With DFT-LDA, we obtain for the KLi₂AsBr₆ (112̄0) surface in No. 148 (film thickness 13.4 Å) a theoretical band gap of 2.6 eV.
Calculations on the (100) surface of LiSr2RuO6 in I4/m (8.2 Å film) with r²SCAN yield a theoretical band gap of 0.0 eV.
Calculations on a two-dimensional crystal of nickel dichloride (NiCl₂) in No. 186 (2-layer slab) with evGW0@r2SCAN yield a theoretical band gap of 6.7 eV. In the lab, bulk NiCl2 (phase not stated) shows a band gap of 4.7 eV (charge-transfer gap).
With GGA-PBEsol, we obtain for the Fe₄Ni (101̄1) surface in No. 166 (film thickness 8.4 Å) a theoretical band gap of 0.0 eV.